When a neutral Pt vacancy (next to 5 Mg and 3 Zr) in Mg2ZrPt3 [P-3m1] (36-atom cell) is calculated with r2SCAN+SOC, the N(E) within ~0.4 eV of E_F is 0.448 states/eV per atom.